Calculated properties

compound	symmetry	method	largest lasting moment of a d shell in the paramagnet [μB]	largest instantaneous moment of a d shell [μB]	mass enhancement of the quasiparticles
Sc2RuIn	P4/mmm	PBEsol+DMFT	0.011	1.453	1.030